Crystal & Symmetry & Case & Theory & Remark & Result \\
\hline
corundum (Al2O3) & - & interstitial Co atom (Co_i), at the global minimum of its migration energy profile & r²SCAN & the supercell may bias an open shell's anisotropy; not checked against measurements & lowest principal value of the elastic dipole tensor for q = +1, E_F = E_VBM (positive = expansive) 11.3 eV; middle of the three eigenvalues of the elastic dipole P, charge state q = +1, Fermi level pinned at the VBM, P > 0 for expansion 11.3 eV; highest elastic dipole principal value for the defect with charge +1, Fermi level at the top of the valence band (expansion positive) 26.4 eV \\
wurtzite GaN & P63mc & interstitial Ti atom (Ti_i), at the global minimum of its migration energy profile & PBEsol & the supercell may bias an open shell's anisotropy; not checked against measurements & lowest principal value of the elastic dipole tensor for q = +3, E_F = E_VBM (positive = expansive) 12.3 eV; middle of the three eigenvalues of the elastic dipole P, charge state q = +3, Fermi level pinned at the VBM, P > 0 for expansion 23.7 eV; highest elastic dipole principal value for the defect with charge +3, Fermi level at the top of the valence band (expansion positive) 24.1 eV \\
beta-Ga2O3 & C2/m & vacancy of O, in its lowest form at each charge & HSE06 & not checked against measurements & lowest principal value of the elastic dipole tensor for q = +2, E_F = E_VBM (positive = expansive) 3.8 eV; middle of the three eigenvalues of the elastic dipole P, charge state q = +2, Fermi level pinned at the VBM, P > 0 for expansion 5.8 eV; highest elastic dipole principal value for the defect with charge +2, Fermi level at the top of the valence band (expansion positive) 9.6 eV \\
wurtzite AlN & P63mc & Pt on Al's site, in its lowest form at each charge & r²SCAN & not checked against measurements & lowest eigenvalue of the elastic dipole tensor in charge state 0 (positive for lattice expansion) 9.4 eV; intermediate eigenvalue of the elastic dipole tensor in charge state 0 (positive for lattice expansion) 9.4 eV; largest principal value of the elastic dipole tensor in charge state 0 (positive for lattice expansion) 11.8 eV \\
InGaZnO4 & P2/m & complex formed by the In vacancy and W at the In position (VIn–WIn), chemically ordered cations, lowest-energy relaxed structure in each charge state & DD-r²SCAN & not checked against measurements & lowest eigenvalue of the elastic dipole tensor in charge state 0 (positive for lattice expansion) -7.6 eV; intermediate eigenvalue of the elastic dipole tensor in charge state 0 (positive for lattice expansion) -4.4 eV; largest principal value of the elastic dipole tensor in charge state 0 (positive for lattice expansion) 6.6 eV \\
monoclinic HfO2 & - & complex formed by Si at the Hf position and C at the O position (SiHf–CO), lowest-energy configuration for each charge state & HSE06 & not checked against measurements & lowest principal value of the elastic dipole tensor for q = -2, E_F = E_VBM (positive = expansive) -11.7 eV; middle of the three eigenvalues of the elastic dipole P, charge state q = -2, Fermi level pinned at the VBM, P > 0 for expansion 5.1 eV; highest elastic dipole principal value for the defect with charge -2, Fermi level at the top of the valence band (expansion positive) 16.6 eV \\
rock-salt TiN & Fm-3m & complex formed by the Ti vacancy and Re at the Ti position (VTi–ReTi), at the global minimum of its migration energy profile & r²SCAN & a rival form or path lies close; not checked against measurements & lowest principal value of the force dipole tensor (positive when it dilates the crystal) -4.9 eV; second-largest principal component of the elastic dipole tensor (positive if the defect expands the lattice) -4.9 eV; largest principal value of the elastic dipole tensor (positive for lattice expansion) -3.7 eV \\
diamond cubic Si & Fd-3m & interstitial Zr atom (Zr_i), lowest-energy configuration for each charge state & DD-r²SCAN & the spin is unsure & lowest eigenvalue of the elastic dipole tensor in charge state 0 (positive for lattice expansion) 8.0 eV; intermediate eigenvalue of the elastic dipole tensor in charge state 0 (positive for lattice expansion) 8.6 eV; largest principal value of the elastic dipole tensor in charge state 0 (positive for lattice expansion) 8.6 eV \\